Computed values

Compound & Space group & Functional & Result \\
\hline
Se2 Sn1 Zn1 & Pmn21, no. 31 & r2SCAN+rVV10 & calculated least direct gap 0.93 eV \\
Al2 Cu3 Ga3 P2 Se6 & I-43m, no. 217 & HSE06 & calculated band gap 2.0 eV \\